Q: What does DFT-PBEsol give for a neutral Si-on-C antisite (Si_C) (site 1 of 2) in Si6C (R3m) (42 atoms per supercell)?
A: The average DOS within approximately ±0.4 eV of the Fermi level is 0.113 states/eV per atom.